| Formula | Space group | Theory | Result | measured |
|---|---|---|---|---|
| orthorhombic WGeSi | #65 | PBE | volume per atom 14.6 Å^3/atom | - |
| tetragonal MgLaScO4 | #107 | LDA | formation enthalpy -3.20 eV atom⁻¹ | - |
| rock-salt PbSe | - | PBEsol | bulk modulus K 52 GPa | bulk modulus = 54.1 GPa (298 K) |
| tetragonal Zn3S2Te | #119 | WC | formation enthalpy -0.59 eV atom⁻¹ | - |